When Fe2Rh5Si (Pbam) is calculated with r2SCAN, the density of states within about 0.4 eV of the Fermi energy is 0.505 states/eV per atom, the spin polarisation near the Fermi level is 10.65 %, the G_VRH is 105.0 GPa, the Hill-averaged Young's modulus is 274.3 GPa, the maximum atom-resolved spin moment is 3.448 Bohr magnetons and the Poisson's ratio (Hill) is 0.306.
When VRuCoNi (Pmmm) (on the lattice of VRuCoPt) is calculated with r2SCAN (remark: doubtful), the compression modulus is 147 GPa.